Calculated properties

Within GGA-PBEsol, RbLiGe2 (Imm2) is found to have an electron band mass of 0.59 mₑ.
Within r2SCAN+D3(BJ), PCl3 (R-3) (at 1 GPa) (remark: doubtful) is found to have an electron band mass of 1.64 mₑ.
WMoS3Se (Cm) (+1.5% biaxial strain in the (100) plane) was studied in GFN1-xTB (tight binding) (remark: doubtful: it relaxed to a cell whose proportions differ from the given one's by over 8%), where its electron band mass equals 0.74 mₑ.
Within PBEsol+D3, GaInS2 (P-6m2) is found to have an electron band mass of 0.15 mₑ.